{"formula": "VWN₂", "sg": "#44", "case": "(100) slab, 5.7 Å thick", "xc": "DFT (PBE)", "surface energy per unit area [J/m2]": 2.57}
{"formula": "ScHO₂", "sg": "#36", "case": "two-dimensional structure, 3-layer stack", "xc": "hybrid DFT (HSE06)", "computed bandgap [eV]": 5.46}
{"formula": "altaite (PbTe)", "case": "neutral interstitial Li atom (Liᵢ), 32-site supercell, μ_Te at the Te-rich limit", "xc": "PET-OMat-S (machine-learned potential)", "E_f [eV]": -0.74}
{"formula": "AlIn₃P₂AsSb", "sg": "#25", "xc": "DFT (PBE)", "E_form [eV/atom]": -0.23}